Simulation summary

We ran r2SCAN+SOC on Y2ZnIn [Fm-3m] and found that its electronic DOS in a window of about ±0.2 eV centered on the Fermi energy is 0.640 states/eV per atom and its mean Fermi velocity ⟨v_F⟩ is 3.769 10⁵ m/s.

We ran HSE06 on the (001) surface of NbAu2 [Cmcm] (7.2 Å film) and found that its electronic DOS in a window of about ±0.2 eV centered on the Fermi energy is 0.520 states/eV per atom.

We ran r2SCAN+rVV10 on AuO [C2/c, No. 15] and found that its electronic DOS in a window of about ±0.2 eV centered on the Fermi energy is 0.192 states/eV per atom.

When a MgNi4Ga3(10-10) slab [R-3m, No. 166] (film thickness 5.9 Å) is calculated with HSE06, the electronic DOS in a window of about ±0.2 eV centered on the Fermi energy is 0.374 states/eV per atom.

We ran PBEsol+SOC on a (101) slab of MgSc4Ag (around 13 angstroms thick, outermost scandium swapped out for yttrium) and found that its electronic DOS in a window of about ±0.2 eV centered on the Fermi energy is 1.642 states/eV per atom.

When a Fe3Pt(100) slab [I4/mmm, No. 139] (film thickness 3.7 Å) is calculated with HISS (remark: doubtful: the run may have ended in a false, metastable or unconverged electronic or spin state), the electronic DOS in a window of about ±0.2 eV centered on the Fermi energy is 0.260 states/eV per atom, the spin polarization near the Fermi level is -16.73 % and the maximum local spin moment is 3.419 μB.

We ran PBEsol on a NiCu4(110) slab [I4/m, No. 87] (film thickness 4.0 Å) (remark: doubtful) and found that its electronic DOS in a window of about ±0.2 eV centered on the Fermi energy is 0.604 states/eV per atom.

When a NiGeP3(010) slab [Cc, No. 9] (film thickness 5.3 Å) is calculated with PBEsol, the electronic DOS in a window of about ±0.2 eV centered on the Fermi energy is 0.530 states/eV per atom.

When Ti4Mo [P2_1/m, No. 11] is calculated with HISS, the electronic DOS in a window of about ±0.2 eV centered on the Fermi energy is 0.599 states/eV per atom.

When an AuZn(001) slab [P2_13, No. 198] (film thickness 7.5 Å) is calculated with HSE06 (remark: doubtful), the electronic DOS in a window of about ±0.2 eV centered on the Fermi energy is 0.241 states/eV per atom.

We ran r2SCAN on a sheet of Ta2Mo3S5Se5 [Cm] (2 layers) and found that its electronic DOS in a window of about ±0.2 eV centered on the Fermi energy is 0.391 states/eV per atom.

We ran r2SCAN on an YScIr(001) slab [Pnma, No. 62] (film thickness 12.8 Å) and found that its electronic DOS in a window of about ±0.2 eV centered on the Fermi energy is 0.884 states/eV per atom.

When a PdAu3Sn6(11-20) slab [P3m1, No. 156] (film thickness 4.5 Å) is calculated with PBEsol, the electronic DOS in a window of about ±0.2 eV centered on the Fermi energy is 0.585 states/eV per atom.

When the (110) surface of Pd2B [Pnnm] (6.9 Å film) is calculated with MGGAC, the electronic DOS in a window of about ±0.2 eV centered on the Fermi energy is 0.320 states/eV per atom.

We ran optB86b-vdW on an Ir2Rh(001) slab [Immm, No. 71] (film thickness 8.1 Å) and found that its electronic DOS in a window of about ±0.2 eV centered on the Fermi energy is 1.382 states/eV per atom.

We ran PBEsol+SOC on a MnNi3Ga2(10-10) slab [P-3m1, No. 164] (film thickness 3.5 Å) and found that its electronic DOS in a window of about ±0.2 eV centered on the Fermi energy is 0.686 states/eV per atom, its maximum local spin moment is 3.502 μB and its largest orbital moment magnitude on any atom is 0.024 μB.

We ran HSE06 on a MgRu2Sn2(100) slab [P4/mbm, No. 127] (film thickness 11.2 Å) and found that its electronic DOS in a window of about ±0.2 eV centered on the Fermi energy is 0.402 states/eV per atom.

We ran r2SCAN+SOC on a DyNiIn2(001) slab [Cmcm, No. 63] (film thickness 3.7 Å) and found that its electronic DOS in a window of about ±0.2 eV centered on the Fermi energy is 1.409 states/eV per atom, its maximum local spin moment is 4.366 μB and its largest orbital moment magnitude on any atom is 0.866 μB.

We ran r2SCAN+rVV10 on a Ni6AuZn5(001) slab [P2/m, No. 10] (film thickness 6.2 Å) and found that its electronic DOS in a window of about ±0.2 eV centered on the Fermi energy is 0.773 states/eV per atom.

When a MoPAs(110) slab [C2/m, No. 12] (film thickness 11.8 Å) is calculated with PBEsol, the electronic DOS in a window of about ±0.2 eV centered on the Fermi energy is 0.482 states/eV per atom.

When a (100) film of Mg2LaZn2 (about 9 Å thick (on the ordered crystal's own axes), with Y for the outermost La) is calculated with PBEsol, the electronic DOS in a window of about ±0.2 eV centered on the Fermi energy is 0.731 states/eV per atom.

We ran LDA on Y2Cu2GeSn [P3m1] and found that its electronic DOS in a window of about ±0.2 eV centered on the Fermi energy is 0.171 states/eV per atom.

When a ZrRh8Sb2(001) slab [Immm, No. 71] (film thickness 18.2 Å) is calculated with r2SCAN+SOC, the electronic DOS in a window of about ±0.2 eV centered on the Fermi energy is 0.905 states/eV per atom.

When Ti2MoCu [Fm-3m, No. 225] is calculated with rev-vdW-DF2, the electronic DOS in a window of about ±0.2 eV centered on the Fermi energy is 0.810 states/eV per atom and the mean Fermi velocity ⟨v_F⟩ is 3.452 10⁵ m/s.

We ran PBEsol on a MnP-type VS(010) slab (film thickness 4.7 Å) and found that its electronic DOS in a window of about ±0.2 eV centered on the Fermi energy is 0.481 states/eV per atom, its spin polarization near the Fermi level is 4.38 % and its maximum local spin moment is 1.089 μB.

We ran HSE06 on a Ti3VC2N2(010) slab [Cm, No. 8] (film thickness 5.9 Å) and found that its electronic DOS in a window of about ±0.2 eV centered on the Fermi energy is 0.373 states/eV per atom.

When ZrTaAg [P4/nmm, No. 129] is calculated with r2SCAN+rVV10, the electronic DOS in a window of about ±0.2 eV centered on the Fermi energy is 0.859 states/eV per atom.

When an AgCu5(110) slab [Amm2, No. 38] (film thickness 5.5 Å) is calculated with AM05 (remark: doubtful), the electronic DOS in a window of about ±0.2 eV centered on the Fermi energy is 0.311 states/eV per atom.

We ran PBEsol on the (111) surface of Mg6Ga2N [Fm-3m] (14.9 Å film) and found that its electronic DOS in a window of about ±0.2 eV centered on the Fermi energy is 0.451 states/eV per atom.

We ran r2SCAN on the (100) surface of WRh2Cu [I4/mmm] (5.8 Å film) and found that its electronic DOS in a window of about ±0.2 eV centered on the Fermi energy is 1.028 states/eV per atom.

We ran r2SCAN+SOC on a TiNb3C2P2(11-20) slab [P3m1, No. 156] (film thickness 4.9 Å) and found that its electronic DOS in a window of about ±0.2 eV centered on the Fermi energy is 0.456 states/eV per atom.

When a SrMgPtGa2(100) slab [Imm2, No. 44] (film thickness 6.5 Å) is calculated with rev-vdW-DF2, the electronic DOS in a window of about ±0.2 eV centered on the Fermi energy is 0.611 states/eV per atom.